First-principles data

With AM05, we obtain for tantalum(V) oxide in No. 12 (remark: doubtful: it relaxed to a cell whose proportions differ from the given one's by over 8%) a bulk modulus of 77 GPa. Calculations on Mg₅SeSrTe₅ in No. 8 with HSE06 hybrid DFT yield an energy of mixing from SrMg5Te6 and SrMg5Se6 in the C2/m structure of 13.17 meV/atom.